Simulation summary

r²SCAN+rVV10 gives Cu2 Te4 Ti1 Tl2 (C2/m, No. 12) an E_form of -0.4 eV atom⁻¹.
rev-vdW-DF2 gives AsBrCl4 (P-43m) a density of 2.40 g/cm3 and an energy above the convex hull of competing phases of 113 meV/atom.